With vdW-DF, we obtain for YZnGa intermetallic (No. 44) (uniaxial strain ε = -3% along [001]) a density of states within about 0.2 eV of the Fermi energy of 0.624 states/eV per atom.

Calculations on AgZn5 intermetallic (No. 65) ((001)-plane biaxial strain: -1.2%) with DFT (r2SCAN) yield a density of states within about 0.2 eV of the Fermi energy of 0.282 states/eV per atom and an average in-plane stress (tensile positive) of -1.774 GPa.

With optB88-vdW, we obtain for the scandium iridium cobalt germanide ScIrCoGe (No. 216) (at 20 gigapascals) a density of states within about 0.2 eV of the Fermi energy of 0.333 states/eV per atom, a mean magnitude of the group velocity on the Fermi surface of 4.193 10⁵ m/s, a spin polarisation in the vicinity of the Fermi level of 75.82 % and a largest atomic spin magnetic moment of 0.885 Bohr magnetons.

With DFT (r2SCAN), we obtain for HfZrIr6B (F-43m) a density of states within about 0.2 eV of the Fermi energy of 0.366 states/eV per atom.

Calculations on Ca5Au4Ga intermetallic (No. 123) (at the lattice parameters of Ca5Au4Mg) with DFT (r2SCAN) (remark: doubtful) yield a density of states within about 0.2 eV of the Fermi energy of 0.672 states/eV per atom.

Calculations on the barium iron tantalum oxide Ba2FeTaO6 (No. 123) ((001)-plane biaxial strain: -1.6%) with BLYP (remark: not the ground state) yield a density of states within about 0.2 eV of the Fermi energy of 0.215 states/eV per atom, a spin polarisation in the vicinity of the Fermi level of -61.55 %, a largest atomic spin magnetic moment of 3.539 Bohr magnetons, a total energy per atom referenced to zero strain of 6.309 meV per atom and an average in-plane stress (tensile positive) of -4.695 GPa.

With WC, we obtain for CoGaAl (P42/mmc) (+3% uniaxial strain along [001]) a density of states within about 0.2 eV of the Fermi energy of 0.533 states/eV per atom.

With DFT (PBEsol), we obtain for the uranium palladium antimonide UPdSb (No. 194) (remark: doubtful: this method may have relaxed the cell to another structure than the given one) a density of states within about 0.2 eV of the Fermi energy of 1.324 states/eV per atom.

Calculations on the iron nickel sulfide FeNi2S4 (No. 12) with DFT (PBEsol) yield a density of states within about 0.2 eV of the Fermi energy of 0.721 states/eV per atom, a spin polarisation in the vicinity of the Fermi level of -18.00 % and a largest atomic spin magnetic moment of 0.380 Bohr magnetons.

With DFT (LDA), we obtain for L10 TiRh a density of states within about 0.2 eV of the Fermi energy of 1.304 states/eV per atom and a mean magnitude of the group velocity on the Fermi surface of 3.523 10⁵ m/s.

With AM05, we obtain for FeGa6Ge2 (P-62m) a density of states within about 0.2 eV of the Fermi energy of 0.371 states/eV per atom.

With DFT (PBEsol), we obtain for W2RuCo intermetallic (No. 123) a density of states within about 0.2 eV of the Fermi energy of 0.823 states/eV per atom, a mean magnitude of the group velocity on the Fermi surface of 4.977 10⁵ m/s, a G_VRH of 137.8 GPa, a VRH Young's modulus of 361.3 GPa, a c11 of 418.9 GPa and a c12 of 302.0 GPa.